First-principles data

1. HfZrO₄ (Pc), point defect V_O, at an O site coordinated by 2 Hf and 2 Zr (mean distance 2.19 Å), magnetic moment 1 μB in charge state +1 and 0 μB in charge state 0, metastable configuration in charge state +1: r²SCAN (remark: the host also self-traps holes; such energies were too low in their lab check) vertical PL energy, valence band hole captured by the defect at q = 0 2.16 eV, vertical optical ionization energy, hole to the valence band, initial charge state +1 3.94 eV
2. Zn2SnO4 (P4122), Y on Zn's site, on the 4c site with 4 O neighbours at a mean 1.99 Å: r²SCAN with HSE06 band edges (remark: a further charge may be stable; this method missed its lab check) q_max (stable charge states) 1 e, lowest charge state that is stable 0.00 e